The reaction InMe3 → InMe2* + Me* (dissociative adsorption) on InP(110) clean surface (1.47 nm² simulation cell) was studied in r2SCAN+rVV10, where its length of the new In-P bond in the product equals 2.51 Å and its length of the new C-In bond in the product equals 2.17 Å.